First-principles data

monoclinic NbAlO4 was studied in DFT (r2SCAN), where its volume equals 11.8 A^3/atom.